β-Si3N4, K(Si), charge -3, K relaxed off the site, like an interstitial beside a vacancy
functional: DFT-HSE06
remark: its small supercell probably lowers the symmetry
distance from K to N (the nearest N among the neighbors of K and of its starting site): 2.41 Å
distance from K to N (the 2nd nearest N among the neighbors of K and of its starting site): 2.52 Å
distance from K to N (the 3rd to 4th nearest N among the neighbors of K and of its starting site): 2.61 Å
distance from K to N (the 5th nearest N among the neighbors of K and of its starting site): 4.16 Å

reaction WOF4* + Si* → WOF3* + SiF* on Si-terminated tetragonal WSi2(112) precovered with 12.9 O per nm², 1.24 nm² cell
functional: RPBE//rev-vdW-DF2
remark: the barrier may be too high, as the path starts above the reactants' lowest state; the surface itself rearranges; the layer rearranges into a higher form than its reference, and a lower one may exist; may include a further rebuilding of the surface; the clean surface was searched harder than the layer; it binds differently on the clean surface
energy of the transition state less that on the clean surface, both relative to the gas: 3.50 eV

the aqueous oxidation of the Ge-Si bond of GeH2(OH)-SiH3 (a cluster model of SiGe) by H2O2 with HF, 3 further explicit waters, etchant at 1 mol/L, its parts already together, multistep oxidation
functional: ωB97M-V/SMD//B3LYP-D4
remark: this method missed its lab check; ωB97M-V's barriers for Ge and SiGe are far above those from measured etch rates
gas-phase electronic part of the Gibbs energy barrier at 25 °C: 9.7 kJ/mol
continuum solvation part of the Gibbs energy barrier at 25 °C: 19.4 kJ/mol
zero-point part of the Gibbs energy barrier at 25 °C: 3.4 kJ/mol
thermal enthalpy part of the Gibbs energy barrier at 25 °C: 3.5 kJ/mol
entropic (-TΔS) part of the Gibbs energy barrier at 25 °C: 42.7 kJ/mol

Mg/Ti co-substituted GaN in the layered hexagonal phase, kept flat, with cation-site fractions of 16.7% and 16.7%, respectively, clamped to the wurtzite phase's (0001) plane at +2% biaxial strain, one quasi-random Ga32Mg8Ti8N48 cell
functional: DFT (LDA)
remark: not checked against measurements
energy relative to the wurtzite film: 254.4 meV per formula unit

one fluorine atom introduced into the amorphous Ti35Al15N50 structure, mean over cells, most stable site half filled in equilibrium with ideal F2 gas
functional: DFT-r2SCAN
remark: not checked against measurements; a cell of the glass isn't fully settled; a most stable site has a host atom moved to another place, and a lower one may have been missed; a learned potential made the glass
log10 of the gas pressure in bar (25 °C): -168.5
log10 of the gas pressure in bar (100 °C): -132.9
log10 of the gas pressure in bar (400 °C): -69.8

reaction TiCp2* → Ti(cyclo[CCHCHCHCH])(Cp)* + H* on Si/Ti-terminated C54-TiSi2(131) (axes a < b < c)
functional: harmonic transition-state theory on rev-vdW-DF2
remark: this method missed its lab check on barriers; an adsorbate's ring lies on the surface, and has nearly left its metal
log10 of the forward rate constant in s⁻¹ (200 °C): 4.8
log10 of the forward rate constant in s⁻¹ (300 °C): 6.2
log10 of the forward rate constant in s⁻¹ (400 °C): 7.2
log10 of the backward rate constant in s⁻¹ (300 °C, per site at unit coverages): 5.4

wurtzite GaN, (F(N) + Ca(Ga)) complex, charge +1, Cs symmetry
functional: RPBE at r²SCAN's lattice
mean distance from F to 2 Ga neighbours (for the defect's F): 2.136 Å

vacant O site near the boundary between non-crystalline HfO2 and non-crystalline In2O3, 0.6 Å into the amorphous In2O3 from interface 1, at a site bonded to 1 Hf + 2 In, Fermi level at the VBM of amorphous In2O3, against O2 molecules
functional: DFT-HSE06
remark: one site in one model; a lower state of another sort isn't counted; a lower structure may be missing; not checked against measurements
formation energy (charge +2): -1.81 eV

amorphous indium gallium zinc oxide with an atomic ratio of In:Ga:Zn = 2:3:1, O atom (neighbours Ga at 1.96 Å (which has 4 O), In at 2.22 Å (5 O), In at 2.27 Å (5 O), In at 2.30 Å (6 O); 2.42 Å from the defect) at an O vacancy (charge +2; the missing O was bonded to 4 In; nearest metals In at 2.2 Å, In at 2.4 Å, In at 2.6 Å, Ga at 2.7 Å and In at 2.8 Å)
functional: r²SCAN ΔSCF
remark: not checked against measurements; a learned potential made the glass; without the cell's charged background, about 0.2 eV higher per unit of positive charge
core-level O 1s binding-energy shift (relative to its element's mean in the defect-free film): 0.62 eV

Nb_6 on fully CH3-terminated Si(111) (one CH3 on each top Si atom), lowest heaped or upright form
functional: r²SCAN+rVV10
remark: may include a change of the surface itself
shortest Nb-Nb distance within the cluster: 2.29 Å
shortest distance to a surface H atom: 2.33 Å
net Bader charge on the cluster: 0.29 e
net Hirshfeld spin moment on the cluster: 1.9 μB
adhesion energy against the free cluster frozen in this shape (positive if bound): 1.27 eV

MgO (Fm-3m), Cd on Mg's site, charge +1, spin 1/2, about D2h symmetry, nucleus: Mg with 6 O at 2.05 to 2.12 Å, 2.12 Å from the atom with the most spin, mean of 2 alike
functional: DFT-HSE06
quadrupole coupling eQVzz/h of ²⁵Mg: 1.84 MHz
field-gradient asymmetry η: 0.02
net spin on the atom (in its Voronoi cell): 0.005 electrons
net p spin on the atom (in its PAW sphere): 0.001 electrons
net d spin on the atom (in its PAW sphere): 0.001 electrons

single cobalt adatom on Ru(0001) whose surface layer is a quarter Ge
functional: r²SCAN+rVV10
remark: this method missed its lab check on metal adatoms; the slab's magnetism may be an artefact; the added element's arrangement is assumed
adsorption energy from the free atom (negative if bound): -3.600 eV

zinc-blende GaAs, (Si(As) + Ga(As)) complex, charge -1, Cs symmetry, local vibrational mode: the 3rd highest of 3
functional: HSE06 at r²SCAN's lattice
remark: the structure may be metastable in r2SCAN
harmonic wavenumber (64-site cell, one k-point): 321 cm-1

transition state of the gas-phase oxidative addition Rh(Me-amd)(CO)2 + Si2H6 → Rh(Me-amd)(SiH3)2(CO)2, singlet path; Me-amd: N,N'-dimethylacetamidinate
functional: ωB97X-D3(BJ)
Si-Si distance (breaking bond): 2.42 Å
Si-Si Mayer bond order (breaking bond): 0.77
Rh-Si distance (shorter forming bond): 2.60 Å
Rh-Si Mayer bond order (shorter forming bond): 0.38
Rh-Si distance (longer forming bond): 2.77 Å
Rh-Si Mayer bond order (longer forming bond): 0.28

HfO2:Sc,H (P21/c monoclinic) with 6.25% cation-site Sc and 3.12% anion-site H, stress-free, one quasi-random Hf30Sc2O62H2 cell
functional: r²SCAN+rVV10
remark: not checked against measurements
Hill bulk modulus: 202 GPa
Hill shear modulus: 101 GPa

BHCl2 on the (100) surface of rhodium
functional: RPBE//rev-vdW-DF2
remark: the same calculation in rev-vdW-DF2 missed its lab check on binding energies
harmonic free energy of adsorption at 10 Pa (200 °C): 0.28 eV
harmonic free energy of adsorption at 10 Pa (300 °C): 0.53 eV
harmonic free energy of adsorption at 10 Pa (400 °C): 0.77 eV

amorphous Ga-Zn-O with Ga:Zn = 1:1, O atom (neighbours Ga at 1.82 Å (which has 4 O), Zn at 1.89 Å (3 O), Ga at 1.89 Å (4 O); 2.89 Å from the defect) at an O vacancy (charge +2; the missing O was bonded to 2 Ga and 2 Zn; nearest metals Ga at 1.9 Å, Zn at 2.2 Å, Zn at 2.3 Å, Ga at 3.3 Å and Zn at 3.6 Å)
functional: LAK on r²SCAN geometries
remark: such values missed their lab check; a learned potential made the glass; includes a lasting rearrangement of the glass
quadrupole coupling C_Q of ¹⁷O: 5.59 MHz
field-gradient asymmetry η: 0.77

InMe3 adsorbed on fluorinated bixbyite Y2O3(111), with 9.3 F per nm², coverage 0.52 per nm², intact
functional: HSE06-D3//r²SCAN+rVV10
remark: not checked against measurements; one of several forms of this termination
adsorption energy (negative if bound): -1.50 eV

hydroxylated β-Ga2O3(010), with 5.8 terminal OH and 5.8 bridging OH per nm², after adsorbing 2.9 HF per nm², reaction HF(g) → HF(surface, split or whole), 1.37 nm² cell
functional: RPBE//r²SCAN+rVV10
remark: not checked against measurements; the starting surface has a lower form
mean reaction energy (from zero up to this coverage): -0.68 eV
mean reaction energy (from 1.5 per nm² up to this coverage): -0.63 eV

clean (010) face of orthorhombic NiSi (Pnma, shortest axis b), Si atom (bonded to O and 3 C) of intact adsorbed SiMe3(OH), coverage 0.89 per nm²
functional: PBEsol ΔSCF on r²SCAN+rVV10 geometries
remark: not checked against measurements; the thin slab distorts; the surface is metastable, as it has a lower form; the hole is probably overscreened in this small cell
core-level Si 2p3/2 binding-energy shift (relative to Si bonded to O and 3 C in gaseous SiMe3(OH), after adding the adsorbate-free surface's work function): 0.17 eV

PtAl2 (Fm-3m), Cu on Pt's site, rich limits set by the pure elements or spontaneous vacancies, ignoring other compounds
functional: PBEsol on r²SCAN geometries
remark: not checked against measurements
solution energy (Pt-rich, Cu from bulk Cu): 2.04 eV
solution energy (Al-rich, Cu from bulk Cu): -0.55 eV

the reaction HI* → H* + I* on Mo(110) precovered with 2.3 acac per nm², 1.75 nm² cell, acac: acetylacetonate
functional: harmonic transition-state theory on r²SCAN+rVV10//rev-vdW-DF2
remark: the same calculation in rev-vdW-DF2 missed its lab check on clean surfaces' barriers; the layer has a lower arrangement that the search missed; the saddle is mainly another motion than the bond's breaking
log10 of the forward rate constant in s⁻¹ (200 °C): 9.2
log10 of the forward rate constant in s⁻¹ (300 °C): 9.8
log10 of the forward rate constant in s⁻¹ (400 °C): 10.3

monoclinic HfO2, (N(O) + Ca(Hf)) complex, charge +1, spin 1, on the O site with 3 Hf at a mean 2.08 Å, about C1 symmetry, nucleus: Hf with 7 O at 2.06 to 2.30 Å and 1 N at 2.93 Å, 2.93 Å from the atom with the most spin
functional: DFT-HSE06
net spin on the atom (in its Voronoi cell): 0.006 electrons
net p spin on the atom (in its PAW sphere): 0.001 electrons
net d spin on the atom (in its PAW sphere): 0.004 electrons

SiH3CH3 at Ni-terminated Ni2Si(100) (δ phase, b < a < c axis convention) precovered by 5.7 CO per nm², 1.05 nm² cell
functional: optB88-vdW//rev-vdW-DF2
remark: the same calculation in rev-vdW-DF2 missed its lab check on clean surfaces; the layer rearranges into a higher form than its reference, and a lower one may exist
adsorption energy (negative if bound): -1.34 eV